First-principles data

## Ba2Sb2As3P in P1, no. 1
LAK results
average DOS within approximately ±0.4 eV of the Fermi level: 0.052 states/eV per atom